Simulation summary

compound	space group	method	atomic volume [Å3/atom]
Hf4Pd2Ag5Au	I4mm	DFT (PBEsol)	17.5
monoclinic InSiS3	C2/m	rev-vdW-DF2	22.0
monoclinic Ag2HgSnS3Te	Cm	r2SCAN meta-GGA	26.7
trigonal CsAgRuBr6	P312	DFT (PBEsol)	35.9